DFT results

According to DFT-PBEsol, LuPaPt₂ (space group Amm2) has a net moment of 0.00 μB per atom.
According to DFT-HSE06, BaAu₂O₄ (space group Cmmm) has an energy of formation of -0.95 eV per atom.
At the a study of an altermagnet's splitting in HSE06 (with r2SCAN+U's k-mesh correction) level, cobalt(II) pyrovanadate (Co₂V₂O₇) (space group Fdd2) (remark: from a coarse k-mesh) shows a mean altermagnetic splitting in HSE06 of 0.055 eV.
According to DFT-PBE, HfIrGe (space group Pnma) has an energy of formation of -0.81 eV per atom.
According to r2SCAN+U+rVV10, K3Na2Mn5O10 (space group P21/m) has a density of 4.11 g/cm³ and an energy above competing phases of 9 meV/atom.
At the DFT-r2SCAN level, CdMn₃S₄ (space group P-43m) shows a net moment of 0.00 μB per atom.
At the DFT-PBE level, GdPdCd (space group P-62m) shows a density of 9.25 g/cm³, an energy above competing phases of -7 meV/atom, a cohesive energy of 3.40 eV/atom and a states at Fermi level of 0.89 per eV per atom.
According to DFT-r2SCAN, double perovskite strontium yttrium tantalate has an energy of formation of -3.47 eV per atom.
At the DFT-PBE level, KGdZnS₃ (space group Cmcm) shows a net moment of 0.00 μB per atom.
At the DFT-r2SCAN level, ordered Sr₀.₅Ca₁.₅N₃ (space group Cm) shows a density of 3.08 g/cm³, an energy above competing phases of 53 meV/atom, a cohesive energy of 4.34 eV/atom and a states at Fermi level of 0.37 per eV per atom.
At the r2SCAN+U level, BaMn₃O₄ (space group Ama2) shows a largest atomic moment of 4.01 μB, a magnetisation of 0.00 T and a lead of parallel spins over the best other order of -162 meV per magnetic atom.
According to r2SCAN+rVV10, ordered InTe₀.₅S₀.₅ (space group Pmn2₁) has a net moment of 0.00 μB per atom.
According to DFT-HSE06, TlAuS2 (space group P4/mbm) has a calculated least direct gap of 1.43 eV, a density of 7.47 g/cm³ and an energy above competing phases of 44 meV/atom.
At the r2SCAN+rVV10 level, Cs₂NaPrI₆ (space group Fm-3m) (remark: 4f levels left out) shows a calculated band gap of 3.45 eV.
According to DFT-r2SCAN, CuMnO₃ (space group Im-3) has a largest atomic moment of 4.53 μB, a magnetisation of 0.00 T, a size of the spin polarisation at Fermi level of 0.0 % and a lead of parallel spins over the best other order of -59 meV per magnetic atom.
At the DFT-r2SCAN level, uranium nitride bromide (UNBr) (space group P4/nmm) shows an energy of formation of -1.84 eV per atom.